DFT results

[SCAN] Ge₇Si in #35, neutral interstitial oxygen, simulation box of 32 atoms: computed largest Eg near the Fermi energy = 0.254 eV, computed ε(lowest unoccupied) − ε(highest occupied) = 0.254 eV
[LDA] HfCoNiSi2 in I-4m2, (100) surface, 5.6 Å film: electron work function = 4.57 eV